Task: estimate the mBEEF result for Ca2YS3 (space group P-3m1) (-3% uniaxial strain along [0001]).
Answer: average DOS within approximately ±0.2 eV of the Fermi level 0.240 states/eV per atom, energy relative to the unstrained structure 5.565 meV per atom and uniaxial stress σ (positive in tension) -2.814 GPa

Task: estimate the HSE06+D3(BJ) result for ordered AuBr0.5I0.5 (space group P-42_1m) (at 1 GPa) (remark: without LO-TO splitting).
Answer: highest optical phonon frequency at Γ 244 cm⁻¹